Hf2Al5Ga (C222) / r2SCAN / E_f: -0.4 eV/atom
IrPdCuGa (F-43m) / r2SCAN+SOC (remark: doubtful: it includes the strain energy of another functional's geometry) / E_f: -0.3 eV/atom
NbAu4 (R-3m) / MACE-MPA-0 (machine-learned potential) / E_f: 0.0 eV/atom
Y4BSe2S (Cmmm) / PBEsol / E_f: -1.6 eV/atom
VGeO4 (I4_1md) / HSE06 / E_f: -2.1 eV/atom
Ba2In5Ga3 (P-4m2) / PET-OMAD-S (machine-learned potential) / E_f: -0.4 eV/atom
Mg4CuSe5 (Immm) / PBEsol / E_f: -1.0 eV/atom
Ba2PbPdO4 (I4/mmm) / HSE06 (remark: doubtful: it includes the strain energy of another functional's geometry) / E_f: -1.7 eV/atom
MgAgCl3 (P-31m) / PET-OMat-S (machine-learned potential) / E_f: -1.4 eV/atom
Ti3TaNb2GeSi2 (Amm2) / r2SCAN / E_f: -0.7 eV/atom
Sr3CaPd4P4 (Pmm2) / MACE-MPA-0 (machine-learned potential) / E_f: -1.0 eV/atom
Ca2IrZn6 (P-3m1) / OFR2 (remark: doubtful: it includes the strain energy of another functional's geometry) / E_f: -0.3 eV/atom